Simulation summary

3C-SiC (F-43m), vacancy of C next to a vacancy of Si, 3C polytype, charge +1, spin 3/2, about C3v symmetry, nucleus: C with 4 Si at 1.88 to 1.89 Å, 2.92 Å from the atom with the most spin, mean of 3 alike by r2SCAN on HSE06 geometries (remark: a state with opposed spins is lower; not HSE06's ground state) -> ∫(ρ↑ − ρ↓) dV over the atom's Voronoi cell 0.043 electrons
α-quartz SiO2 (P3221, no. 154), C-B pair (C(O)–B(Si)), charge 0, spin 1/2, about C1 symmetry, nucleus: O with 1 B at 1.35 Å and 1 Si at 1.61 Å, 2.46 Å from the atom with the most spin by HSE -> ¹⁷O HFC principal value A_ii (lowest in magnitude) -19.2 MHz, ¹⁷O A-tensor eigenvalue of intermediate magnitude -19.9 MHz, principal component of A(¹⁷O) with the largest absolute value -26.2 MHz, core-polarisation term of the isotropic ¹⁷O HFCC 1.31 MHz
diffusion of the pair of substitutional Fe and a vacancy on Ti sites in bulk rock-salt TiN by RPBE (remark: not checked against measurements) -> E_m 2.78 eV
diamond cubic Si (Fd-3m, no. 227), As at an interstitial site (As(i)), in its lowest form at each charge by HSE -> formation enthalpy change ΔH_f of the defect (q = +1, E_F = E_VBM) at -1.5% hydrostatic volumetric strain 213 meV, formation enthalpy change ΔH_f of the defect (q = +1, E_F = E_VBM) at +1.5% hydrostatic volumetric strain -208 meV, E_f(ε) − E_f(0) for charge state q = +1 with E_F at the VBM, biaxial strain ε = -2% in the (001) plane, most favorable orientation 190 meV, E_f(ε) − E_f(0) for charge state q = +1 with E_F at the VBM, biaxial strain ε = +2% in the (001) plane, most favorable orientation -341 meV, strain-induced shift in formation energy for the lowest-energy defect orientation, uniaxial stress along [110], -1% strain, q = +1, E_F = E_VBM 93 meV, strain-induced shift in formation energy for the lowest-energy defect orientation, uniaxial stress along [110], +1% strain, q = +1, E_F = E_VBM -104 meV
4-atom gold cluster on the (0001) surface of ruthenium, lowest heaped or upright form by r2SCAN+rVV10 (remark: the program warned about an electronic state) -> minimum intra-cluster Au-Au bond length 2.69 Å, minimum distance to surface Ru atoms 2.63 Å, net Bader charge of the cluster -0.72 e, net spin magnetisation of the cluster by Hirshfeld partitioning 0.0 μ_B, adhesion energy from a single-point free-cluster reference at the supported geometry (positive if bound) 9.22 eV
(0001) face of beta-Si3N4 carrying 6.0 NH2 sites and 6.0 NH sites per nm², band of the N-C stretch of CH3 bonded to N (the 3rd highest in wavenumber of 3 such; 2 modes per cell) at the reacting site after the step N-H* + Hf(NEtMe)4 → N-Hf(NEtMe)3* + HNEtMe, 1.5 nm² cell by GGA-PBEsol (remark: the product may have lower forms) -> average length of the stretching bonds 1.452 Å
the gas-phase dissociative ionization e⁻ + CH2Br → CHBr + H⁺ + 2 e⁻ by ωB97M-V//ωB97X-D3(BJ) (remark: not checked against measurements; a ground state's spin is unsure) -> thermochemical threshold E_th(0 K) 17.79 eV
XeF2 on the bare (110) surface of rutile SnO2, coverage 0.78 per nm², intact by HSE06-D3//r2SCAN+rVV10 (remark: not checked against measurements; depends on the slab's thickness; at best metastable, as a reacted form is lower in r2SCAN+rVV10) -> adsorption energy (negative if bound) -1.20 eV